MoTi4N5 (I4/mmm), on the lattice of HfTi4N5 by SCAN → density of states N(E) averaged over approximately EF ± 0.2 eV 0.452 states/eV per atom